Simulation summary

trigonal O$_{2}$SnZn (P3m1, trigonal)
functional: r²SCAN
computed bandgap energy: 0.5 eV